yttrium substituting for hafnium near the interface of amorphous HfO$_{2}$ on amorphous InGaZn$_{4}$O$_{7}$, site in the amorphous HfO$_{2}$ film, 0.7 Å off interface 1, CN = 5 (O) / HSE06 hybrid DFT (remark: one site in one model; shallow levels aren't counted) / stable charge state at the a-InGaZn$_{4}$O$_{7}$ VBM: 1 e / defect charge state with the Fermi level at the conduction band edge of amorphous InGaZn$_{4}$O$_{7}$: -1 e
interstitial O near the interface of amorphous Al2O3 on amorphous InGaZn4O7, 4.4 Å into the amorphous Al2O3 from interface 1, bonded to 3 Al at charge +2, bonded to 4 Al at charge -2 / HISS (remark: one site in one model; shallow levels aren't counted; includes a wider rearrangement of the stack; the defect moves or rebonds away from this site; its depth differs with its charge) / stable charge state at the a-InGaZn$_{4}$O$_{7}$ VBM: 2 e / defect charge state with the Fermi level at the conduction band edge of amorphous InGaZn$_{4}$O$_{7}$: -2 e